Simulation summary

At the r2SCAN+rVV10 level, C₇H₁₁ClCuN₂O (P1̄) shows a nearest-neighbour H–C distance of 1.08 angstrom, a nearest-neighbour N–C distance of 1.34 angstrom, a nearest-neighbour C–O distance of 1.41 angstrom, a nearest-neighbour Cu–O distance of 1.91 angstrom and a nearest-neighbour Cu–Cl distance of 2.21 angstrom.